DFT results

Co6NiRh (space group Fm-3m) | DFT (r2SCAN) | ρ_calc 9.43 g/cm3 | signed distance to the hull of all other phases (positive above) 29 meV atom⁻¹ | energy of cohesion 4.79 eV per atom | total DOS at the Fermi energy 0.67 per eV per atom
Lu3AuN (space group Pnma), no spin | DFT (r2SCAN) | ρ_calc 12.57 g/cm3 | energy of cohesion 5.48 eV per atom | total DOS at the Fermi energy 0.67 per eV per atom
TaOs6Ir3 (space group P2_1/m) | DFT (PBE) | ρ_calc 21.58 g/cm3 | signed distance to the hull of all other phases (positive above) 47 meV atom⁻¹ | energy of cohesion 8.29 eV per atom | total DOS at the Fermi energy 0.56 per eV per atom
Sc3BC4 (space group C2/m), NM calculation | DFT (r2SCAN) | ρ_calc 3.84 g/cm3 | energy of cohesion 6.37 eV per atom | total DOS at the Fermi energy 0.19 per eV per atom
NaFeAs (space group P4/nmm) | r²SCAN+rVV10 | ρ_calc 4.58 g/cm3 | signed distance to the hull of all other phases (positive above) -54 meV atom⁻¹ | energy of cohesion 3.43 eV per atom
hafnium orthosilicate (space group I4_1/amd) | DFT (r2SCAN) | ρ_calc 6.95 g/cm3 | signed distance to the hull of all other phases (positive above) -45 meV atom⁻¹ | energy of cohesion 7.18 eV per atom; vs measured: density 6.976 g/cm³ (hafnon, X-ray)
CdMnOF2 (space group Cmcm) | r²SCAN+U | ρ_calc 5.96 g/cm3 | signed distance to the hull of all other phases (positive above) 64 meV atom⁻¹
SrCu2S2 (space group I4/mmm) | r²SCAN+rVV10 | ρ_calc 5.28 g/cm3 | energy of cohesion 4.35 eV per atom